Simulation summary

amorphous SiO2 with 4.1 OH per nm², reaction O-H* + Hf(NO3)4 → O-Hf(NO3)3* + HNO3 at a full inhibitor layer of bis(dimethylamino)dimethylsilane (bound by SiMe2(NMe2)2 + H* → SiC4H12N* + C2H7N; 2.1 per nm²), 1.45 nm² cell, gas at 10 Pa by transition-state theory on rev-vdW-DF2//r²SCAN+rVV10 (remark: not checked against measurements; from a constrained structure, not a true saddle; one patch of a glass that a learned potential made; the slab has a lower form; with estimated vibrations) -> log10 of the net rate per site in s⁻¹, ignoring competing reactions (150 °C) -9.9, log10 of the net rate per site in s⁻¹, ignoring competing reactions (250 °C) -8.4, log10 of the net rate per site in s⁻¹, ignoring competing reactions (350 °C) -7.4
amorphous Si3N4, surface groups: 4.3 NH2/nm² + 4.3 NH/nm², reaction N-H* + AlHMe2 → N-AlHMe* + CH4 (AlHMe2 = hydridodimethylaluminium), 1.16 nm² surface unit cell, gas-phase pressure of 10 Pa by transition-state theory on r²SCAN+rVV10 (remark: this method missed its lab check on sticking probabilities; a higher saddle may lie on the way; its edge-sharing tetrahedra may be unusually reactive; one patch of a glass that a learned potential made; the slab has a lower form; with estimated vibrations) -> log10 of the net rate per site in s⁻¹, ignoring competing reactions (150 °C) 0.3, log10 of the net rate per site in s⁻¹, ignoring competing reactions (250 °C) 2.7, log10 of the net rate per site in s⁻¹, ignoring competing reactions (350 °C) 3.8, log10 of the net rate per site in s⁻¹, ignoring competing reactions (450 °C) 3.3
bare Ru(0001), reaction Ru(tmm)(CO)3 → Ru(tmm)(CO)2* + CO* (Ru(tmm)(CO)3 = tricarbonyl(trimethylenemethane)ruthenium) at a full inhibitor layer of trimethylamine (bound by NMe3 → C3H8N* + ½ H2; 3.2 per nm²), 1.57 nm² cell, gas at 10 Pa by transition-state theory on r²SCAN+rVV10 (remark: not checked against measurements; from a constrained structure, not a true saddle; other bonds change too; the inhibitors move aside, over an unknown barrier; the top may be a constrained point on the way into the layer; with estimated vibrations) -> log10 of the net rate per site in s⁻¹, ignoring competing reactions (150 °C) -7.8, log10 of the net rate per site in s⁻¹, ignoring competing reactions (250 °C) -6.5, log10 of the net rate per site in s⁻¹, ignoring competing reactions (350 °C) -5.6